{"compound": "chalcopyrite silver aluminum telluride", "system": "gap: HSE06, wavelength: 589, thickness: 500", "method": "PBE with spin-orbit coupling, by independent particles and with the shift to HSE06's gap, at long wavelengths", "independent-particle refractive index with SOC in the long-wavelength limit": 2.80, "static-limit birefringence Δn(0) at the independent-particle level (SOC included)": 0.030}